DFT results

Compound, Symmetry, expt., Functional, Remark, Result
MgCu2Zn3, P63/mmc, -, r2SCAN meta-GGA, -, states at the Fermi level 0.22 per eV per atom
NaCoZr2F11, C2/m, -, r2SCAN+U, -, largest spin moment within a sphere 2.66 μB
AlNbZr2, P4/mmm, -, r2SCAN meta-GGA, -, plasma frequency 4.56 eV; rms Fermi velocity 3.80 ×10⁵ m/s; resistivity times mean free path 9.60 ×10⁻¹⁶ Ω m²; lowest plasma frequency 2.88 eV; highest plasma frequency 5.20 eV; resistivity times mean free path along best axis 7.48 ×10⁻¹⁶ Ω m²
IrCuS2, P1, -, r2SCAN meta-GGA, -, volume 16.7 Å³/atom
Cu2RhSc3, P-3m1, -, r2SCAN meta-GGA, -, bulk modulus 111 GPa
In3AgPtIrY3, P-6, -, r2SCAN meta-GGA, -, shear modulus 40.7 GPa; Young's modulus 107 GPa; Poisson ratio 0.32; density 9.32 g/cm³; hydrostatic bulk modulus 99.0 GPa; universal anisotropy index 0.75
SrVO6P, P2_1/c, -, r2SCAN meta-GGA, -, elastic constant (C44) 48.6 GPa; elastic constant (C55) 38.8 GPa; elastic constant (C66) 36.7 GPa; elastic constant (C15) 0.4 GPa; elastic constant (C25) -13.4 GPa; elastic constant (C35) 1.9 GPa
Bi2Cu2CeLaSb2, P4mm, -, r2SCAN+rVV10, -, states at the Fermi level per eV per atom of its element (La 5d) 0.21; states at the Fermi level per eV per atom of its element (La 4f) 0.086; states at the Fermi level per eV per atom of its element (Ce 5d) 0.19; states at the Fermi level per eV per atom of its element (Ce 4f) 0.96; states at the Fermi level per eV per atom of its element (Cu 3d) 0.071; states at the Fermi level per eV per atom of its element (Bi 6s) 0.037
rutile-type ZrO2, -, "ZrO2 (baddeleyite, P21/c): density 5.89 g/cm³; ZrO2 (monoclinic, P21/c): cohesive energy 7.63 eV per atom (atomization enthalpy at 298 K, thermochemical cycle)", r2SCAN meta-GGA, -, energy above hull 62 meV/atom; cohesive energy 7.47 eV/atom; density 5.30 g/cm³
InZn2Mg8, Immm, -, r2SCAN meta-GGA, -, resistivity times mean free path along worst axis 15.8 ×10⁻¹⁶ Ω m²
Ba2Pd3Zn, Pmm2, -, r2SCAN meta-GGA, "metallic, and in good metals electrons carry most of the heat", bulk over shear modulus 2.77; longitudinal sound speed 3.36 km/s; transverse sound speed 1.66 km/s; mean sound speed 1.86 km/s; Debye temperature 187 K; minimum lattice thermal conductivity 0.42 W/(m K)
AuAgMgY, F-43m, -, r2SCAN meta-GGA, -, mean Bader charge (Y) 1.72 e; mean Bader charge (Mg) 1.52 e; mean Bader charge (Ag) -1.25 e; mean Bader charge (Au) -1.99 e